First-principles data

Task: estimate the optB88-vdW result for ZrNbMoCu (F-43m) (lattice parameters set to ZrNbMoIr values).
Answer: D(E) averaged from about 0.2 eV below to about 0.2 eV above E_F 0.884 states/eV per atom and average v_F 3.790 10⁵ m/s

Task: estimate the PBEsol result for LuAl (Pm-3m).
Answer: D(E) averaged from about 0.2 eV below to about 0.2 eV above E_F 0.399 states/eV per atom, average v_F 6.518 10⁵ m/s, polycrystalline shear modulus in the Voigt-Reuss-Hill approximation 39.92 GPa, Young's modulus (Voigt–Reuss–Hill average) 101.4 GPa, elastic constant C11 90.91 GPa and elastic constant C12 64.53 GPa

Q: What does HSE06 give for TlAu2Sb (R-3m) (remark: doubtful: it includes the strain energy of another functional's geometry)?
A: The E_form is 0.05 eV atom⁻¹.

Q: What does PET-OMAD-S (machine-learned potential) give for In2Ga2AlAs5 (I-4m2)?
A: The volume is 24.9 Å³ per atom.

Task: estimate the HISS result for AlHf4N4 (I4/m).
Answer: theoretical bandgap 0.00 eV

Task: estimate the PBEsol result for Zr2Ti2PbAs (I4mm).
Answer: E_form -0.62 eV atom⁻¹

Q: What does HSE06 give for MgY2ScAs (P4/mmm)?
A: The volume is 29.9 Å³ per atom.

Q: What does LDA give for TiCrNiAl (F-43m) (uniaxial strain ∥ [001]: +2.4%, transverse dimensions constant)?
A: The net spin moment is 0.71 μB per atom.

Q: What does r2SCAN give for TiTaCoAl5 (P4/mmm) (remark: not the ground state)?
A: The net spin moment is 0.43 μB per atom.

Task: estimate the RPA@r2SCAN result for B5N4P (I-4).
Answer: E_form -0.78 eV atom⁻¹

Q: What does PBEsol+SOC give for CaAgZnSi2 (I-4m2) (remark: doubtful: it includes the strain energy of another functional's geometry)?
A: The E_form is -0.36 eV atom⁻¹.

Task: estimate the LDA result for Zr2Sn (I4/mmm).
Answer: D(E) averaged from about 0.2 eV below to about 0.2 eV above E_F 0.847 states/eV per atom and average v_F 3.138 10⁵ m/s